Q: What does r²SCAN give for Sc2GeS4 in Fd-3m (with the lattice vectors of Sc2GeSe4)?
A: The ⟨dNN⟩ is 2.690 angstrom and the avg. NN distance at the S site (4 neighbors) is 2.692 angstrom.

Q: What does B3LYP give for MnLa2ZnO6 in R-3?
A: The largest atomic spin magnetic moment is 2.665 Bohr magnetons.

Q: What does TPSS give for γ-nickel(II) orthosilicate?
A: The total magnetic moment per atom is 0.0 μ_B/atom.

Task: estimate the MS0 result for SnCd3STe3 in P3m1 (+0.8% biaxial strain in the (11-20) plane).
Answer: E_strained − E_unstrained 0.350 meV atom⁻¹ and avg. in-plane stress (+ = tension) 0.317 GPa

Q: What does PET-OMat-S (machine-learned potential) give for Bi2MgBa2 in Cmc21 (remark: without LO-TO splitting)?
A: The highest phonon wavenumber at q = 0 (without LO–TO splitting) is 202 cm⁻¹.

Q: What does PBEsol+SOC give for MoMnBa2O6 in Fm-3m (pressurized to 10 GPa)?
A: The total magnetic moment per atom is 0.4 μ_B/atom.

Q: What does r2SCAN+D3(BJ) give for Cs3H2F in I4/mmm?
A: The atomic volume is 29 Å³/atom.

Task: estimate the r2SCAN+D3(BJ) result for C22H24O4 in P-1.
Answer: lowest zone-center optical phonon frequency (negative if imaginary) 11.41 cm⁻¹

Q: What does EV93 give for PbUSr2O6 in Fm-3m (remark: doubtful)?
A: The reciprocal of the direction-averaged inverse hole effective mass is 2.703 m0.

Q: What does rVV10 give for C28H18N2O2 in P21/c (pressurized to 1.5 GPa)?
A: The lowest zone-center optical phonon frequency (negative if imaginary) is 22.66 cm⁻¹.

Q: What does WC give for Pt6FeCr in P4/mmm?
A: The total magnetic moment per atom is 0.9 μ_B/atom.

Q: What does r²SCAN give for TiS2 in P42/mnm?
A: The density is 3.159 g cm⁻³, the ⟨dNN⟩ is 2.369 angstrom, the lattice parameter along the a axis is 5.864 angstrom, the lattice parameter c is 3.424 angstrom and the avg. NN distance at the S site (3 neighbors) is 2.416 angstrom.
In the lab, TiS2 (P-3m1) shows a density of 3.22 g/cm³ (approximate).

Q: What does HSE06 give for LiSc4Ru2 in R-3m?
A: The atomic volume is 19 Å³/atom.

Task: estimate the HSE06 result for Ag2SrTe2 in C2/c.
Answer: calculated Eg 1.8 eV

Q: What does Stillinger-Weber (force field) give for Si in C2/m (+3.6% biaxial strain in the (010) plane, other dimensions held)?
A: The E_strained − E_unstrained is 34.73 meV atom⁻¹ and the avg. in-plane stress (+ = tension) is 6.804 GPa.

Task: estimate the r2SCAN+D3(BJ) result for Pt2NbSSe5 in P3m1.
Answer: atomic volume 21 Å³/atom

Q: What does PBEsol give for Pd2BaSi in Pmmn?
A: The atomic volume is 22 Å³/atom.

Q: What does HSEsol give for ordered W0.5Mo0.5IrNi2 in Amm2?
A: The calculated Eg is 0.0 eV.

Q: What does HSE06+D3 give for C7H7NO3Te in P-1?
A: The density is 2.252 g cm⁻³, the ⟨dNN⟩ is 1.220 angstrom, the lattice parameter along the a axis is 6.437 angstrom, the b lattice parameter is 7.680 angstrom, the lattice parameter c is 8.459 angstrom and the d_avg (Te site to first-shell neighbours) is 1.863 angstrom.

Task: estimate the TASK result for CoPdAs in P4/nmm.
Answer: reflectance (589 nm) 50.39 %, optical constant n at 589 nm 3.238, absorption index k at 589 nm 2.854, optical constant n at 193 nm 1.929 and absorption index k at 193 nm 1.627

Task: estimate the PBEsol result for FeCSi in C2/m (spins ferromagnetic).
Answer: density of states within about 0.4 eV of the Fermi energy 0.482 states/eV per atom, spin polarisation near the Fermi level -15.60 % and largest atomic spin magnetic moment 0.475 Bohr magnetons

Q: What does r²SCAN give for TaMg3S4 in Cmmm?
A: The atomic volume is 17 Å³/atom.

Q: What does OFR2 give for PdCr2Te6 in P-31m?
A: The density of states within about 0.2 eV of the Fermi energy is 0.401 states/eV per atom, the spin polarisation near the Fermi level is 28.85 % and the largest atomic spin magnetic moment is 2.863 Bohr magnetons.

Q: What does WC give for In2CaTe4 in I422 (under biaxial strain of -1.5% in the (001) plane)?
A: The calculated min. direct gap is 0.848 eV.

Task: estimate the PBEsol+DMFT result for Mg2ScMoO6 in C2/m.
Answer: largest screened d-shell local moment in the paramagnetic phase 0.830 Bohr magnetons and largest instantaneous d-shell magnetic moment 1.632 Bohr magnetons

Q: What does SevenNet-l3i5 (machine-learned potential) give for ordered Sn0.2Ge0.8S in C2/m?
A: The atomic volume is 21 Å³/atom.

Q: What does rev-vdW-DF2 give for CN2OS2 in P212121?
A: The calculated min. direct gap is 2.428 eV.

Task: estimate the BEEF-vdW result for Zn2Pd3Nb in P4/mmm.
Answer: atomic volume 15 Å³/atom

Q: What does r²SCAN give for Al4RhIr2 in R-3m?
A: The atomic volume is 15 Å³/atom.

Q: What does PBEsol give for Hg3S2Se in R3m?
A: The Voigt–Reuss–Hill shear modulus is 14.97 GPa, the Young's modulus (Voigt–Reuss–Hill average) is 41.27 GPa, the elastic modulus C11 is 77.99 GPa, the elastic modulus C12 is 49.54 GPa, the elastic modulus C13 is 41.08 GPa and the elastic modulus C33 is 89.40 GPa.

Q: What does SevenNet-0 (machine-learned potential) give for Sn2SO5 in P-421c?
A: The atomic volume is 18 Å³/atom.

Task: estimate the r²SCAN result for orthorhombic Ni3Ta (+2% strain along [100], no Poisson relaxation).
Answer: density of states within about 0.2 eV of the Fermi energy 0.592 states/eV per atom, E_strained − E_unstrained 5.525 meV atom⁻¹ and stress along the uniaxial loading direction (positive for tension) 7.483 GPa